Simulation summary

Compound & Symmetry & Method & Remark & Result \\
\hline
TiMgB4 & P6/mmm & r2SCAN meta-GGA & - & absolute value of eQV_zz/h at the titanium nucleus 15.8 MHz; highest Ti NQR frequency 3.39 MHz; B-site Vzz 0.89 ×10²¹ V/m²; EFG asymmetry parameter η at the B site 0.00; absolute value of eQV_zz/h at the boron nucleus 0.872 MHz; highest B NQR frequency 0.436 MHz \\
NiHoB4 & I4/mmm & r2SCAN meta-GGA & - & shortest B–B distance 1.67 Å; nearest-neighbour bond length d(Ni–B) 2.06 Å; nearest-neighbour bond length d(Ho–B) 2.75 Å \\
CuTi3V2(PO4)6 & P1 & HSE06 hybrid DFT & - & computed electronic band gap 1.63 eV \\
AgPtPd4 & Fddd & r2SCAN meta-GGA & - & logarithmic volume derivative of the magnetic moment 1.09; modulus of hydrostatic compression 180 GPa \\
SnGa2Ba3Si & Imm2 & r2SCAN meta-GGA & - & bare Drude plasma energy 2.10 eV; minimum principal-axis bare plasma energy ħω_p,min 0.72 eV; lowest plasmon frequency 10.42 eV; onset of interband transitions 0.35 eV; opaque-surface solar absorptance α_sol 58 %; T_vis of a 10 nm film 29 % \\
Pd2AgSb & Fm-3m & r2SCAN meta-GGA & metallic, and in good metals electrons carry most of the heat & Pugh ratio (K/G) 5.21; vl 3.88 km/s; vt 1.52 km/s; vm 1.72 km/s; ΘD 199 K; lower limit of lattice thermal conductivity 0.58 W/m-K \\
La2PSe & R-3m & r²SCAN+rVV10 & - & bare Drude plasma energy 4.09 eV; minimum principal-axis bare plasma energy ħω_p,min 3.83 eV; lowest plasmon frequency 1.53 eV; width Δ(ħω) of the transparency band above the plasmon 0.58 eV; opaque-surface solar absorptance α_sol 59 %; T_vis of a 10 nm film 74 % \\
Mn3Si2Te6 & P-31c & r²SCAN+rVV10 & - & mh* (ab plane) 0.37 m0; hole eff. mass (c direction) 0.86 m0 \\
Mo13Ta3 & Amm2 & r2SCAN meta-GGA & - & Ta 5d partial density of states at the Fermi level per eV per Ta atom 0.29; Mo 4d partial density of states at the Fermi level per eV per Mo atom 0.45 \\
C12H22O6Zn & P-1 & r²SCAN+rVV10 & - & computed smallest direct gap 3.32 eV \\
CaKBO3 & P63/mmc & HSE06 hybrid DFT & - & computed smallest direct gap 5.20 eV; computed fundamental gap including spin–orbit effects 5.20 eV \\
beta-copper pyrovanadate & C2/c & r2SCAN meta-GGA & - & elastic constant C46 -9.7 GPa \\
La5Ga2Al & I4/mcm & r2SCAN meta-GGA & - & formation energy -0.47 eV atom⁻¹ \\
PuMn2RbI8 & P-3 & r²SCAN+U & - & plutonium 5f band centre (filled states only, valence band top at zero) -1.33 eV; number of 5p electrons per iodine atom in filled states 5.4; iodine 5p band centre (filled states only, valence band top at zero) -1.74 eV \\
FeLa3Ca & Pm-3m & r2SCAN meta-GGA & - & free-carrier plasma frequency 2.23 eV; square root of the mean-square Fermi velocity 2.60 ×10⁵ m/s; product of electrical resistivity ρ and carrier mean free path λ 29.3 ×10⁻¹⁶ Ω m² \\
Cr5V3 & Cmmm & r2SCAN meta-GGA & - & formation energy 0.03 eV atom⁻¹ \\